Simulation summary

According to DFT-r2SCAN, YAl2Si2 (P-3m1) has a ΔH_f of -0.41 eV atom⁻¹.